Calculated properties

- IrAuSn₄(101) (P4/mmm), 3.8 Å thick layer: r²SCAN+SOC work function φ 4.34 eV
- BaAg₂GaSn(100) (P4/nmm), 7.1 Å thick layer: vdW-DF3-opt2 work function φ 3.68 eV
- Mg₂Sc₃Ni₂(110) (Cmmm), 7.2 Å thick layer: HSE06 work function φ 3.60 eV
- Mg₈PdAu₂(001) (Immm), 6.2 Å thick layer: HSEsol work function φ 3.87 eV
- In3Se4, sheet: r²SCAN+SOC (remark: doubtful) work function φ 5.11 eV
- TaWMo4 (Cmmm), (100) surface, 4.5 Å film: PBEsol work function φ 4.52 eV
- Pt3Cu2 (P4/m), (110) surface, 17.2 Å film: r2SCAN work function φ 4.92 eV
- hafnium disilicide, slab model of the (0001) surface, ca. 11 Å thick, outermost hafnium exchanged for vanadium: r2SCAN (remark: doubtful) work function φ 4.00 eV
- Sc4CS3 (I4/mmm), (100) surface, 7.6 Å film: r2SCAN work function φ 2.81 eV
- Sr6GeN2 (C2/m), (110) surface, 9.5 Å film: PBEsol work function φ 2.46 eV
- HfTa₂Mn₃(110) (P4/mmm), 8.6 Å thick layer: r2SCAN work function φ 4.61 eV
- Pt₇Sn₃(100) (C2/m), 15.2 Å thick layer: HSE06 work function φ 4.49 eV
- CaPtAl(100) (P4/nmm), 4.2 Å thick layer: r2SCAN work function φ 2.71 eV
- Pt3Ni (Pmmm), (110) surface, 6.6 Å film: PBEsol work function φ 5.70 eV
- Mg₂Tl(10-10) (P-62m), 21.1 Å thick layer: r2SCAN work function φ 3.86 eV
- iridium diboride(100) (Pmmn), 7.8 Å thick layer: HSE06 work function φ 5.23 eV
- Zr₂NiSi₂(010) (C2/m), 3.9 Å thick layer: EV93 work function φ 3.74 eV
- magnesium silicide(10-10) (P-62m), 6.1 Å thick layer: PBEsol work function φ 3.97 eV
- Nb5Se4 (I4/m), (101) surface, 6.4 Å film: HSEsol work function φ 3.90 eV
- Mg₅Zn(11-20) (P-6m2), 7.8 Å thick layer: HSE06 work function φ 3.54 eV
- NbFeNi₂(100) (I4/mmm), 3.6 Å thick layer: PBEsol work function φ 4.27 eV
- BaMn₂PAs(100) (I4mm), 5.7 Å thick layer: r2SCAN work function φ 3.35 eV
- Ta₄Pt(100) (I4/m), 7.1 Å thick layer: HSE06 work function φ 3.74 eV
- SrLaZn2Si2, (11-20) film, about 8 Å thick (on the ordered crystal's own axes), with Gd for the outermost La: r2SCAN (remark: doubtful: the cells may be in different spin or electronic states, so their differences needn't come from the stated change) work function φ 3.63 eV